Calculated properties

1. InGaAlSbP₄ (No. 6): r²SCAN (remark: doubtful: the cell and its end members may not have kept one structure) energy of mixing from InGaAl2P4 and InGaSb2P4 in the Amm2 structure 58.01 meV/atom